DFT results

Q: What does HSE06-D3(BJ) on r2SCAN+rVV10 geometries give for the complex of one NH₃ molecule with a free-standing hexagonal BN monolayer whose pore (one missing six-atom ring) is lined by 6 H atoms, one per rim atom (in its physisorption well) (remark: the molecule can also react with the sheet)?
A: The computed electronic bandgap at the Gamma point (periodic sheet, 72 atoms) is 5.57 eV.